{"formula": "AlTe", "sg": "R-3m", "xc": "vdW-DF-cx", "calculated density [g/cm^3]": 4.16, "decomposition energy (negative if stable) [meV/atom]": 6}
{"formula": "Ca3CdS4", "sg": "Pm-3m", "xc": "r2SCAN+rVV10", "calculated density [g/cm^3]": 3.38, "decomposition energy (negative if stable) [meV/atom]": 29, "cohesion energy [eV/atom]": 4.57}
{"formula": "Zr3Bi2N2", "sg": "R-3m", "xc": "r2SCAN", "calculated density [g/cm^3]": 8.81, "decomposition energy (negative if stable) [meV/atom]": 80, "cohesion energy [eV/atom]": 5.64, "density of states at the Fermi level [per eV per atom]": 0.35}
{"formula": "CoPd2", "sg": "P-3m1", "xc": "r2SCAN", "calculated density [g/cm^3]": 10.86, "decomposition energy (negative if stable) [meV/atom]": 40, "cohesion energy [eV/atom]": 4.29, "density of states at the Fermi level [per eV per atom]": 0.92}